| Crystal | Space group | System | Functional | Remark | Result |
|---|---|---|---|---|---|
| monoclinic In₅S₅Cl | P2₁/m | +2.25% equibiaxial strain in (001), other strain components zero | PET-MAD-S 1.6 (machine-learned potential) | - | total energy per atom referenced to zero strain 7.087 meV per atom; mean in-plane stress σ∥ (positive = tensile) 1.950 GPa |
| Zn2SSe | P3m1 | -1.2% biaxial strain in the (0001) plane | SevenNet-0 (machine-learned potential) | - | total energy per atom referenced to zero strain 2.403 meV per atom; mean in-plane stress σ∥ (positive = tensile) -1.483 GPa |
| hexagonal Sc₂H₃P₃O₉ | P6₃/m | +3.6% equibiaxial strain in (0001), other strain components zero | DFT-PBE | - | total energy per atom referenced to zero strain 4.153 meV per atom; mean in-plane stress σ∥ (positive = tensile) 1.253 GPa |
| rhombohedral Bi₂Te₂Se | R3̄m | (0001) biaxial strain, ε = -4.5% | PBE+D3(BJ) | - | total energy per atom referenced to zero strain 30.96 meV per atom; mean in-plane stress σ∥ (positive = tensile) -3.635 GPa |
| tetragonal Ti₂Nb₂VN₅ | I4mm | (100) biaxial strain, ε = +1% | BLYP | doubtful | total energy per atom referenced to zero strain 2.531 meV per atom |
| monoclinic Co₃Ni₂Si₁₀ | C2/m | uniaxial strain ∥ [100]: -1% | PET-OMat-S (machine-learned potential) | - | total energy per atom referenced to zero strain 0.702 meV per atom; stress along the uniaxial loading direction (positive for tension) -1.775 GPa |
| orthorhombic Cu₃Al₅ | Pmm2 | uniaxial strain ∥ [001]: -0.75% | PET-OMat-S (machine-learned potential) | - | total energy per atom referenced to zero strain 0.208 meV per atom; stress along the uniaxial loading direction (positive for tension) -0.680 GPa |
| CeTe3 | - | sheet, -1% biaxial strain in its plane | SevenNet-l3i5 (machine-learned potential) | - | total energy per atom referenced to zero strain 2.547 meV per atom; mean normal membrane stress (tension positive) -1.699 N/m |
| trigonal ordered In₀.₅Ga₀.₅S₀.₂₅Se₀.₇₅ | P3m1 | uniaxial strain ∥ [112̄0]: -2% | DFT-PBEsol | doubtful: it includes the strain energy of another functional's geometry | total energy per atom referenced to zero strain 0.934 meV per atom |
| monoclinic ordered Sn₀.₃₇₅Si₀.₁₂₅Ge₀.₅ | Cm | +1% equibiaxial strain in (001), other strain components zero | MACE-MPA-0 (machine-learned potential) | - | total energy per atom referenced to zero strain 1.962 meV per atom; mean in-plane stress σ∥ (positive = tensile) 1.114 GPa |
| xifengite (Fe₅Si₃) | - | (0001) biaxial strain, ε = +2% | CHGNet 0.3.0 (machine-learned potential) | - | total energy per atom referenced to zero strain 6.269 meV per atom; mean in-plane stress σ∥ (positive = tensile) 4.641 GPa |
| hexagonal FeTe | P63/mmc | -1% uniaxial strain along [0001] | MACE-MPA-0 (machine-learned potential) | - | total energy per atom referenced to zero strain 0.634 meV per atom; stress along the uniaxial loading direction (positive for tension) -1.111 GPa |